Computed values

We ran r2SCAN meta-GGA on a Zn atom (neighbours O at 1.92, 1.96 and 1.99 Å; H at 2.11 Å; nearest metal In at 2.79 Å; 2.11 Å from the defect) at an O vacancy holding one H (charge 0; as H on metal; the missing O was bonded to 1 In and 3 Zn; nearest metals In at 1.6 Å, Zn at 2.2 Å, Zn at 2.3 Å, Zn at 3.0 Å and In at 3.2 Å) in amorphous InGaZnO4 (remark: a learned potential made the glass; it may ionize in a larger cell; this form is never the stable one in HSE06) and found that its s-channel spin population in the atom's projector augmented-wave sphere is 0.029 electrons, its p-orbital spin population in the atom's PAW sphere is 0.030 electrons and its d spin density integrated over the atom's PAW sphere is 0.013 electrons.